Calculated properties

| Compound | System | Method | Remark | Bond dissociation energy at 0 K [eV] |
|---|---|---|---|---|
| vapor-phase C2F5Br splitting into neutral CF2Br and CF3 fragments | parent molecule: bromopentafluoroethane | r2SCAN-D4//ωB97X-D3(BJ) | not checked against measurements | 3.56 |
| Cl atom loss from gaseous NFCl2 to form NFCl | - | CCSD(T)//ωB97X-D3(BJ) | not checked against measurements | 1.50 |
| the gas-phase dissociation ZnEt(OSiMe3) → Zn(OSiMe3) + C2H5 | - | ωB97M-V//ωB97X-D3(BJ) | not checked against measurements | 3.02 |
| the gas-phase dissociation TiCl3(OiPr) → TiCl2(OiPr) + Cl | - | B2GP-PLYP-D3(BJ)//ωB97X-D3(BJ) | not checked against measurements | 4.17 |
| I atom loss from gaseous RuO2I2 to form RuO2I | - | PBE0-D3(BJ)//ωB97X-D3(BJ) | not checked against measurements | 1.63 |
| gas-phase dissociation HMe-amd → CH3NCCH3 + NHMe | parent molecule: N,N'-dimethylacetamidine | B2GP-PLYP-D3(BJ)//ωB97X-D3(BJ) | not checked against measurements | 3.81 |
| gas-phase dissociation Si(vinyl)Cl2 → Si(vinyl)Cl + Cl | - | PBE0-D3(BJ)//ωB97X-D3(BJ) | not checked against measurements | 3.40 |
| the gas-phase dissociation NCO → CO + N | parent molecule: the neutral radical of the isocyanato ligand | PBE0-D3(BJ)//ωB97X-D3(BJ) | not checked against measurements | 2.87 |